Simulation summary

Calculations on a neutral Si vacancy in Zr3Co4Ge2Si2 (Immm) (33-atom cell) with DFT (LDA) yield a density of states N(E) averaged over approximately E_F ± 0.4 eV of 0.760 states/eV per atom.

Calculations on a (0001)-oriented surface of rhombohedral Sc4Pd2Al (R-3m) (22.0 Å slab) with DFT (PBEsol) yield an E_vac − E_F of 2.74 eV.

With hybrid DFT (HSE06), we obtain for tetragonal K2Cu2Si3C (I4mm) a calculated density of 1.748 g/cm³, a mean nearest-neighbour (NN) spacing of 2.297 Å, an a-axis length of 6.834 Å, a unit cell dimension c of 12.27 Å, an average distance from C to the nearest atom of 1.655 Å and an average distance from Si to the nearest atom of 1.928 Å.

With hybrid DFT (HSE06), we obtain for trigonal In2GaSb3 (P3m1) a calculated E_gap (HOMO-LUMO) of 0.000 eV.

With HSEsol, we obtain for a (010)-oriented surface of monoclinic VHf2NbC4 (C2/m) (6.3 Å slab) (remark: doubtful: it includes the strain energy of another functional's geometry) a specific surface energy of 3.51 J/m^2.

With DFT (PBEsol), we obtain for rhombohedral ScAl3Te6 (R3) a polycrystalline shear modulus in the Voigt-Reuss-Hill approximation of 21.17 GPa, a Young's modulus (Voigt–Reuss–Hill average) of 54.13 GPa, a ΔE_mix vs. R-3 Sc2Te3 and R-3 Al2Te3 of 28.71 meV/atom, a Hill-averaged Poisson ratio of 0.278, an isotropic aggregate V_P of 3.544 km/s and a transverse elastic wave velocity in the polycrystal of 1.964 km/s.

Calculations on neutral V_O (next to 1 Fe) in rhombohedral LiFePb2O6 (R3) (40 atoms/cell) with DFT (r2SCAN) yield a greatest distance moved by any host atom of 0.550 Å.

Calculations on monoclinic ZrSn4S10 (C2/m) with EV93 (remark: doubtful) yield a CBM effective mass of 1.55 m_0.